With r2SCAN+rVV10+SOC, we obtain for the (010) surface plane of TiNbB₂ (No. 38) (film 9.8 angstroms in thickness) (remark: doubtful: it includes the strain energy of another functional's geometry) a surface energy γ of 3.98 J m-2. Calculations on the (001) surface of PdTeSe (C2/m) (5.8 Å film) with SevenNet-l3i5 (machine-learned potential) yield a surface energy γ of 0.20 J m-2. Calculations on the (101̄1) surface plane of SiC₂ (No. 164) (film 11.9 angstroms in thickness) with r2SCAN (remark: doubtful: it includes the strain energy of another functional's geometry) yield a surface energy γ of 2.30 J m-2. Calculations on the (101̄0) surface plane of AgTiGe (No. 189) (film 5.8 angstroms in thickness) with PBE yield a surface energy γ of 1.30 J m-2. Calculations on the (010) surface of Zr3TiN2 (Amm2) (7.7 Å film) with PBEsol (remark: doubtful: it includes the strain energy of another functional's geometry) yield a surface energy γ of 2.49 J m-2. With PET-MAD-S 1.6 (machine-learned potential), we obtain for the (112̄0) surface plane of Sc₃AlN₄ (No. 166) (film 6.2 angstroms in thickness) a surface energy γ of 2.68 J m-2. Calculations on the (010) surface plane of MgZnO₂ (No. 65) (film 15.4 angstroms in thickness) with PBE (remark: doubtful: it includes the strain energy of another functional's geometry) yield a surface energy γ of 3.14 J m-2. With PET-OMAD-S (machine-learned potential), we obtain for the (001) surface plane of anosovite-type Ta₃N₅ (film 10.3 angstroms in thickness) a surface energy γ of 1.94 J m-2. With PBE, we obtain for the (110) surface plane of CrAu₄ (No. 87) (film 13.8 angstroms in thickness) a surface energy γ of 1.02 J m-2. Calculations on the (001) surface plane of Ta₆Mo (No. 12) (film 7.2 angstroms in thickness) with r2SCAN (remark: doubtful: it includes the strain energy of another functional's geometry) yield a surface energy γ of 3.00 J m-2. With r2SCAN, we obtain for the (010) surface plane of TiSi2-type TiGe₂ (film 8.5 angstroms in thickness) a surface energy γ of 1.32 J m-2. With PW91, we obtain for the (110) surface plane of CsCl-type MgRh (film 13.1 angstroms in thickness) (remark: doubtful: it includes the strain energy of another functional's geometry) a surface energy γ of 1.50 J m-2. With SevenNet-l3i5 (machine-learned potential), we obtain for the (101̄0) surface plane of AuZn (No. 194) (film 3.4 angstroms in thickness) a surface energy γ of 0.46 J m-2. With PET-MAD-S 1.6 (machine-learned potential), we obtain for the (010) surface plane of InGaN₂ (No. 8) (film 5.0 angstroms in thickness) a surface energy γ of 1.61 J m-2. Calculations on the (112̄0) surface plane of YAlO₃ (No. 167) (film 7.9 angstroms in thickness) with PBEsol yield a surface energy γ of 1.46 J m-2. With PBE, we obtain for the (001) surface plane of rocksalt MgS (film 12.9 angstroms in thickness) a surface energy γ of 0.40 J m-2. Calculations on the (112̄0) surface plane of PbGeCSi (No. 160) (film 7.6 angstroms in thickness) with PBEsol yield a surface energy γ of 0.91 J m-2. With PBE+D3(BJ), we obtain for the (11-20) surface of MgGeN2 (P3m1) (4.9 Å film) (remark: doubtful: it includes the strain energy of another functional's geometry) a surface energy γ of 1.63 J m-2. Calculations on the (112̄0) surface plane of CdZnO₂ (No. 156) (film 6.9 angstroms in thickness) with RPBE (remark: doubtful: it includes the strain energy of another functional's geometry) yield a surface energy γ of 0.49 J m-2. With PBE, we obtain for the (110) surface of zinc-blende AlP (F-43m) (11.7 Å film) a surface energy γ of 0.90 J m-2. Calculations on the (010) surface of TaWGe2Si2 (Amm2) (7.0 Å film) with PBEsol yield a surface energy γ of 2.20 J m-2. Calculations on the (111) surface plane of Rb₂PtI₆ (No. 225) (film 19.3 angstroms in thickness) with r2SCAN yield a surface energy γ of 0.07 J m-2. Calculations on the (110) surface of Li3Sb (Fm-3m) (13.9 Å film) with TPSS (remark: doubtful: it includes the strain energy of another functional's geometry) yield a surface energy γ of 0.57 J m-2. Calculations on the (112̄0) surface plane of InGaPSb (No. 156) (film 4.3 angstroms in thickness) with SevenNet-0 (machine-learned potential) yield a surface energy γ of 0.24 J m-2. With PET-OMat-S (machine-learned potential), we obtain for the (112̄0) surface plane of RuCuAl₄ (No. 166) (film 8.2 angstroms in thickness) a surface energy γ of 1.31 J m-2. With PBE+D3(BJ), we obtain for the (110) surface plane of AuLiGa (No. 216) (film 10.6 angstroms in thickness) (remark: doubtful: it includes the strain energy of another functional's geometry) a surface energy γ of 0.98 J m-2. Calculations on the (110) surface plane of Pb₂SSe (No. 123) (film 12.0 angstroms in thickness) with PBEsol yield a surface energy γ of 0.22 J m-2. Calculations on the (110) surface plane of Pb₂TeSe (No. 26) (film 12.9 angstroms in thickness) with PET-OMat-S (machine-learned potential) yield a surface energy γ of 0.10 J m-2. Calculations on the (010) surface plane of NiCuAl (No. 44) (film 8.3 angstroms in thickness) with PET-OMat-S (machine-learned potential) yield a surface energy γ of 1.90 J m-2. With optB88-vdW, we obtain for the (0001) surface of hexagonal WSi2 (P6222) (11.0 Å film) (remark: doubtful: it includes the strain energy of another functional's geometry) a surface energy γ of 1.98 J m-2. With PBE, we obtain for the (112̄0) surface plane of NiAuSn₂ (No. 164) (film 6.3 angstroms in thickness) a surface energy γ of 0.83 J m-2. Calculations on the (010) surface plane of HfMoO₅ (No. 8) (film 3.8 angstroms in thickness) with r2SCAN yield a surface energy γ of 0.47 J m-2.